{"formula": "α-cristobalite SiO2(101) with a single-silanol density of 4.9 nm⁻²", "case": "reaction O-Ta(NMe2)4* + OH → O-Ta(NMe2)3(NMeCH2)* + H2O (hydrogen abstraction by a radical; following O-H* + Ta(NMe2)5 → O-Ta(NMe2)4* + HNMe2; the grafted Ta is bonded to one O of the surface), 1.63 nm² cell", "xc": "r2SCAN+rVV10", "remark": "not checked against measurements; no saddle was found", "Ea from the initial state of the path [eV]": 0.00, "overall barrier height including desorption, max(Ej − Ei) over all states i and later states j [eV]": 0.26}
{"formula": "clean (111) surface of silicon in its 2×2 adatom reconstruction", "case": "reaction GeH3SiH3(g) → GeH2SiH3* + H* (dissociative adsorption; GeH2SiH3 goes to the Si adatom and H to the Si rest atom) at an adatom and the nearest rest atom (bare Si and bare Si), 1.54 nm² cell", "xc": "rev-vdW-DF2//r2SCAN+rVV10", "remark": "r2SCAN+rVV10 missed its lab check on barriers", "activation barrier relative to the adsorbed state [eV]": 0.31, "transition-state energy relative to the separated reactants [eV]": -0.08, "reverse barrier [eV]": 1.86, "Ea,overall (largest energy increase from any state to a later one) [eV]": 0.31}
{"formula": "Ge(110):H (1 H per top Ge)", "case": "etch step (*Ge)(*GeH)2Ge(OH) + HF(g) → (*GeH)2GeF(OH) + *GeH (HF breaking the Ge-Ge back bond), 1.36 nm² cell", "xc": "rev-vdW-DF2//r2SCAN+rVV10", "remark": "r2SCAN+rVV10 missed its lab check on barriers", "activation barrier relative to the adsorbed reactants [eV]": 1.72, "transition-state energy relative to the separated reactants [eV]": 1.20, "reverse barrier [eV]": 1.21}
{"formula": "hydroxylated anatase TiO2(001) with 4.7 terminal OH/nm²", "case": "reaction O-H* + AlCl3 → O-AlCl2* + HCl (first ligand exchange), 1.28 nm² cell", "xc": "ωB97M-V//r2SCAN+rVV10", "remark": "r2SCAN+rVV10 missed its lab check on barriers", "activation barrier relative to the adsorbed state [eV]": 1.00, "transition-state energy relative to the separated reactants [eV]": -1.20, "backward barrier, largest climb from a minimum to a saddle [eV]": 0.76}
{"formula": "β-Si3N4(0001) with 6.0 NH2 and 6.0 NH per nm²", "case": "reaction N-H* + Mn(EtCp)2 → N-Mn(EtCp)* + EtCpH (first ligand exchange), 1.50 nm² cell", "xc": "RPBE//r2SCAN+rVV10", "remark": "r2SCAN+rVV10 missed its lab check on barriers; a higher saddle may lie on the way; a spin crossing wasn't calculated", "activation barrier relative to the adsorbed state [eV]": 2.32, "reverse activation barrier measured from the adsorbed final state [eV]": 0.53}
{"formula": "OH/H-terminated Si0.5Ge0.5(100) (OH on Si and H on Ge in each dimer, alternating sides of the row)", "case": "etch step (*GeH)(*Si)2Si(OH) + HF(g) + H2O(g) → (*Si)2SiF(OH) + *GeH2 + H2O(g) (HF breaking the Si-Ge dimer bond, with H2O as the proton's relay), at the Si that starts bonded to O at 1.66, Si at 2.35, Si at 2.36 and Ge at 2.47 Å, whose 2.47 Å bond breaks, 1.22 nm² cell", "xc": "HSE06-D3(BJ)//r2SCAN+rVV10 with a ωB97M-V cluster correction", "remark": "r2SCAN+rVV10 missed its lab check on barriers; one random arrangement of the alloy", "activation barrier relative to the adsorbed reactants [eV]": 0.89, "transition-state energy relative to the separated reactants [eV]": -0.24, "E(TS) − E(adsorbed products) [eV]": 1.62, "maximum energy increase from any state to any later state along the reaction path, counting desorption [eV]": 0.89}
{"formula": "clean (2×2)-reconstructed InP(111)A surface", "case": "reaction H2O(g) → OH* + H* (dissociative adsorption; OH goes to the In atom and H to the P atom) at two bonded surface atoms (bare In and bare P), 1.80 nm² cell", "xc": "RPBE//r2SCAN+rVV10", "remark": "r2SCAN+rVV10 missed its lab check on barriers", "activation barrier relative to the adsorbed state [eV]": 1.09, "transition-state energy relative to the separated reactants [eV]": 0.93, "reverse barrier [eV]": 0.91}
{"formula": "hydrogenated amorphous silicon carbide (a-SiC:H, 42 at.% H, Si40C44H60 cell)", "case": "reaction Si-C + HBr → Si-Br + H-C of one molecule with one Si-C bond, at the bond with the lowest transition state found", "xc": "r2SCAN+rVV10", "remark": "barely checked against measurements; the glass is a bond-switching model; probably about 0.2 eV too low, to judge by coupled cluster on molecules; counts from a state in which the molecule or bond has already parted; the molecule is no longer intact at the start", "barrier to reaction from the molecule's energetically most favourable state beside the bond [eV]": 0.52}
{"formula": "hydroxylated monoclinic ZrO2(-111) surface with a bridging OH density of 4.5 nm⁻²", "case": "reaction O-H* + SiMe3(NMe2) → O-SiMe3* + HNMe2 (first ligand exchange), 1.33 nm² cell", "xc": "RPBE//r2SCAN+rVV10", "remark": "r2SCAN+rVV10 missed its lab check on barriers", "energy barrier from a local minimum to a saddle point, largest along the path [eV]": 1.25, "transition-state energy relative to the separated reactants [eV]": 1.45, "backward barrier, largest climb from a minimum to a saddle [eV]": 1.51}
{"formula": "amorphous Al2O3 with 7.2 F per nm²", "case": "ligand transfer F* + HCOOH → HCOO* + HF, which hands HCOO to a top Al atom (originally bonded to 2 O and 2 F), 1.11 nm² cell", "xc": "HSE06-D3(BJ)//r2SCAN+rVV10", "remark": "r2SCAN+rVV10 missed its lab check on barriers; no saddle was found; one patch of a glass that a learned potential made; the barrier may be largely the molecule's release from another site; the ligand ends on another atom; the surface is metastable, as it has a lower form", "activation barrier relative to the adsorbed state [eV]": 1.05}
{"formula": "3C-SiC(001) (2×1), H-covered apart from the site", "case": "reaction PH2* → PH* + H* (decomposition of an adsorbed fragment; the group's H moves to a surface Si atom that is bonded to its site) at the two atoms of one dimer (Si-PH2 and bare Si), 1.52 nm² cell", "xc": "HSE06-D3(BJ)//r2SCAN+rVV10", "remark": "r2SCAN+rVV10 missed its lab check on barriers; the reference surface relaxed to a lower form", "forward activation energy [eV]": 1.06, "reverse barrier [eV]": 1.40}
{"formula": "hydroxylated monoclinic HfO2(001) surface bearing 7.6 bridging OH per nm²", "case": "reaction O-H* + SiH2(NEt2)2 → O-SiH2(NEt2)* + HNEt2 (first ligand exchange), 1.06 nm² cell", "xc": "rev-vdW-DF2//r2SCAN+rVV10", "remark": "r2SCAN+rVV10 missed its lab check on barriers; crowded by its periodic images", "Ea from the initial state of the path [eV]": 0.07, "transition-state energy relative to the separated reactants [eV]": -0.96, "reverse barrier (from the adsorbed state) [eV]": 0.36}
{"formula": "glassy Y2Si2O7", "case": "reaction Si-O + NH3 → Si-NH2 + H-O of one molecule with one Si-O bond, at one 1.64 Å bond picked as typical, with the attacked Si bonded to 4 O, and the leaving O to 2 Si and 1 Y at angles of 101° and 121° to the bond", "xc": "r2SCAN+rVV10", "remark": "barely checked against measurements; a learned potential made the glass; other bonds change too; probably about 0.2 eV too low, to judge by coupled cluster on molecules; the search is unsure in glasses with a metal; the highest of 2 saddles", "barrier to reaction from the molecule's energetically most favourable state beside the bond [eV]": 0.21}
{"formula": "amorphous Si2N2O with 1.7 NH2, 3.4 OH and 3.4 NH per nm²", "case": "etch step (*N)(*O)2SiF + H2O(g) → (*N)(*O)SiF(OH) + *OH (H2O breaking the Si-O back bond), at the Si that starts bonded to F at 1.59, O at 1.62, O at 1.62 and N at 1.70 Å, whose 1.62 Å bond breaks, 1.18 nm² cell", "xc": "rev-vdW-DF2//r2SCAN+rVV10", "remark": "r2SCAN+rVV10 missed its lab check on barriers; its edge-sharing tetrahedra may be unusually reactive; one patch of a glass that a learned potential made; one site of one small amorphous model; the surface is metastable, as it has a lower form", "activation barrier relative to the adsorbed reactants [eV]": 1.50, "transition-state energy relative to the separated reactants [eV]": 0.70, "reverse barrier [eV]": 0.85}